{"formula": "H-terminated Ge(111) (one H per surface Ge atom)", "case": "etch step (*Ge)GeH2F + HF(g) + H2O(g) → *GeH + GeH2F2(g) + H2O(g) (HF breaking the last Ge-Ge back bond, with H2O as the proton's relay), computational cell spanning 1.25 nm² in the surface plane", "xc": "HSE06-D3(BJ)//r2SCAN+rVV10", "remark": "r2SCAN+rVV10 missed its lab check on barriers; a higher saddle may lie on the way; the saddle covers only part of the step", "activation barrier (from the adsorbed state) [eV]": 1.59, "transition-state energy (relative to the separated reactants) [eV]": 0.68, "reverse barrier (from the adsorbed products) [eV]": 1.09}
{"formula": "α-quartz SiO2(0001) surface with 9.7 F atoms/nm²", "case": "etch step (*O)2SiF2 + H(g) → (*O)SiHF2 + *O• (H• breaking the Si-O back bond, from the Si side), computational cell spanning 1.44 nm² in the surface plane", "xc": "HSE06-D3(BJ)//r2SCAN+rVV10", "remark": "this method missed its lab check on barriers; a lower path may exist; semilocal DFT tends to lower or remove radicals' barriers", "activation barrier (from the adsorbed state) [eV]": 2.48, "transition-state energy (relative to the separated reactants) [eV]": 2.46, "reverse barrier [eV]": 0.52, "overall barrier (largest rise from any state to a later one) [eV]": 2.48}
{"formula": "silicon (100) surface in the 2×1 reconstruction with one iodine atom at each end of every dimer", "case": "etch step (*Si)2(*SiI)SiI + HCl(g) → (*Si)2SiICl + *SiHI (HCl breaking the Si-Si dimer bond), computational cell spanning 1.18 nm² in the surface plane", "xc": "HSE06-D3(BJ)//r2SCAN+rVV10", "remark": "r2SCAN+rVV10 missed its lab check on barriers; includes the strain of a crowded layer", "activation barrier (from the adsorbed state) [eV]": 2.64, "transition-state energy (relative to the separated reactants) [eV]": 2.40, "reverse barrier [eV]": 1.40}